We ran detailed balance with unit sticking on optB88-vdW//rev-vdW-DF2 on AlH(CH3)2 on Al-terminated NiAl(100) (remark: the same calculation in rev-vdW-DF2 missed its lab check on binding energies; some starts fell apart, so it may be short-lived) and found that its log10 k_des (s⁻¹) at 200 °C is -4.4, its log10 k_des (s⁻¹) at 300 °C is -0.6 and its log10 k_des (s⁻¹) at 400 °C is 2.1.
When Al(C2H5)2(hfac) adsorbed on Al/Cu-terminated θ-CuAl2(101) (hfac: hexafluoroacetylacetonate) is calculated with detailed balance with unit sticking on rev-vdW-DF2 (remark: this method missed its lab check on binding energies), the log10 k_des (s⁻¹) at 200 °C is 1.0, the log10 k_des (s⁻¹) at 300 °C is 4.4 and the log10 k_des (s⁻¹) at 400 °C is 6.7.
When Ni(EtCp)2 adsorbed on Ni/Si-terminated NiSi(010) (axes b < a < c) is calculated with detailed balance with unit sticking on optB88-vdW//rev-vdW-DF2 (remark: the same calculation in rev-vdW-DF2 missed its lab check on binding energies), the log10 k_des (s⁻¹) at 200 °C is -4.7, the log10 k_des (s⁻¹) at 300 °C is -0.3 and the log10 k_des (s⁻¹) at 400 °C is 2.8.